DFT results

We ran r²SCAN on ordered Hf0.5Zr0.5Pd (space group Pmc2_1) and found that its D(EF) is 0.73 per eV per atom. When SrPtAuIn2 intermetallic (space group P4/nmm) is calculated with r²SCAN, the D(EF) is 0.46 per eV per atom. When CaAu2 intermetallic (space group P6_3/mmc) is calculated with r²SCAN, the D(EF) is 0.32 per eV per atom. We ran r²SCAN on Y7NiSe5 (space group Cmcm) and found that its D(EF) is 0.50 per eV per atom.